DFT results

At the DFT-LDA level, polar orthorhombic (Pca21) HfO2 with Ca on 6.25% of the cation sites and Ta on 12.5% of the cation sites (stress-free, one quasi-random Hf26Ta4Ca2O64 cell, single domain, axis 1 the long one and 3 along the polarization as counted from fluorite) (remark: not checked against measurements) shows a piezoelectric charge coefficient (d33) of -1.8 pm/V, a piezoelectric charge coefficient (d31) of -1.9 pm/V, a piezoelectric charge coefficient (d32) of -1.9 pm/V, a piezoelectric charge coefficient (d15) of -0.7 pm/V, a piezoelectric charge coefficient (d24) of 10.2 pm/V and an effective thin-film piezoelectric constant d33,f, clamped in plane, along c of -3.08 pm/V.
At the r²SCAN level, Br-doped wurtzite CdSe (P6₃mc) with 6.25% of the Se sites replaced by Br (1.1×10²¹ cm⁻³) (neutral dopants in a periodic supercell, undoped r2SCAN+rVV10 lattice parameters) (remark: the same calculation in HSE06 missed its lab check) shows a relative change in optical effective mass due to spin-orbit coupling for the undoped host with rigid bands at the same electron density of 0.0 %.
According to HSE06 ΔSCF, an added O atom (bonded to 3 Ga at 1.92 to 1.93 Å; 1.2 Å into the GaN from the interface at the N face (000-1) of GaN) at an N dangling bond (backed by three Ga) with O in place of the N (charge 0; 1.2 Å into the GaN from the interface at the N face (000-1) of GaN) in a stack of Al₂O₃ on (0001) GaN (remark: atoms' shifts narrowly missed their lab check; one small model of the interface; the glass has partly ordered; includes this model's interface dipole) has an O 1s chemical shift from the average binding energy in the bulk-like region of the amorphous Al₂O₃ in the absence of the defect of -0.27 eV.
At the r²SCAN level, the 12 Ga atoms in non-crystalline In–Ga–Zn oxide with [In]:[Ga]:[Zn] = 2:1:3 (melt-quench model no. 3, without defects) (remark: such values missed their lab check; a learned potential made the glass) shows an avg. ⁷¹Ga QCC magnitude (C_Q, all sites) of 13.6 MHz, a magnitude of the ⁷¹Ga quadrupole coupling constant C_Q averaged over the 9 atoms with 4 O nearest neighbors of 13.8 MHz and a magnitude of the ⁷¹Ga quadrupole coupling constant C_Q averaged over the 3 atoms with 5 O nearest neighbors of 13.0 MHz.